MnZnTe2 (space group P-4m2), -1.5% biaxial strain in the (001) plane by MACE-MPA-0 (machine-learned potential) -> energy relative to the unstrained cell 2.122 meV/atom, mean in-plane stress, positive in tension -0.740 GPa
NiPt2PdSi4 (space group Pm), shear strain of +3% between the [001] and [100] directions by PET-OMAD-S (machine-learned potential) -> energy relative to the unstrained cell 4.068 meV/atom, shear stress 3.082 GPa
ordered Sc0.6In0.4N (space group I4/mmm), +1% isotropic strain within the (001) plane by r2SCAN+D3(BJ) -> energy relative to the unstrained cell 2.774 meV/atom, mean in-plane stress, positive in tension 3.696 GPa
Sr3HfTi2O9 (space group P-3m1), +3% biaxial strain in the (0001) plane, other dimensions held by MACE-MPA-0 (machine-learned potential) -> energy relative to the unstrained cell 27.20 meV/atom, mean in-plane stress, positive in tension 10.57 GPa
Cu4NbTi (space group F-43m), +2% isotropic strain within the (001) plane by SevenNet-0 (machine-learned potential) -> energy relative to the unstrained cell 4.555 meV/atom, mean in-plane stress, positive in tension 2.615 GPa
Ge2Si (space group Pmn21), uniaxial ε_[001] = -4.5%, ε⊥ = 0 by LDA (remark: doubtful) -> energy relative to the unstrained cell 18.93 meV/atom
ordered Hf0.5Zr0.5N (space group Pmma), -2.4% isotropic strain within the (010) plane by PET-MAD-S 1.6 (machine-learned potential) -> energy relative to the unstrained cell 24.38 meV/atom, mean in-plane stress, positive in tension -14.36 GPa
ZnSnN2 (zinc tin nitride) (space group R3m), -1% isotropic strain within the (0001) plane by LDA -> energy relative to the unstrained cell 3.036 meV/atom, mean in-plane stress, positive in tension -3.665 GPa
AgAlS2 (silver thioaluminate) (space group P3m1), under uniaxial strain of +1% in the [1-100] direction by PBEsol -> energy relative to the unstrained cell 0.581 meV/atom, uniaxial stress, positive in tension 1.026 GPa
AgSrSF (space group P4/nmm), under uniaxial strain of -3.6% in the [001] direction by PBEsol -> energy relative to the unstrained cell 4.165 meV/atom, uniaxial stress, positive in tension -1.861 GPa
GeSi2O6 (space group C2), +1.6% (100) biaxial strain, out-of-plane dimension fixed by PBEsol -> energy relative to the unstrained cell 1.322 meV/atom, mean in-plane stress, positive in tension 1.435 GPa
ordered Ga0.5Al0.5N (space group R-3m), -1% isotropic strain within the (0001) plane by revPBE+D3 -> energy relative to the unstrained cell 3.620 meV/atom, mean in-plane stress, positive in tension -6.535 GPa